Formula; Symmetry; Functional; Shear modulus [GPa]; Young's modulus [GPa]; Poisson ratio; Density [g/cm³]; Hydrostatic bulk modulus [GPa]; Universal anisotropy index
Ge4PtRh3Sr2; P-4m2, tetragonal; r2SCAN; 26.7; 74.4; 0.39; 8.52; 113; 2.3